Simulation summary

[r²SCAN] L12 Pt3Mn (Pm-3m, no. 221): formation energy = -0.52 eV/atom